Simulation summary

BiSnCsI4Br2 (Cc); PBEsol; effective mass of electrons 0.67 m_0
CaPbBa2Se3S (P1); PBEsol; effective mass of electrons 0.45 m_0
ordered In0.25Ga0.75Se (P2/m), two-dimensional crystal, 1-layer-thick film; r2SCAN+D3(BJ); effective mass of electrons 0.18 m_0
chalcopyrite ZnSiAs2; GLLB-SC; effective mass of electrons 0.37 m_0
ordered CaS0.8Se0.2 (C2/m); MS1 (remark: doubtful); effective mass of electrons 0.43 m_0
Li3PS2O2 (Fmm2); PBEsol; effective mass of electrons 0.64 m_0
ordered Sr0.5Ca0.5Ge2O5 (P1); TASK; effective mass of electrons 0.39 m_0
AlAg2BSe4 (I-4); r2SCAN; effective mass of electrons 0.16 m_0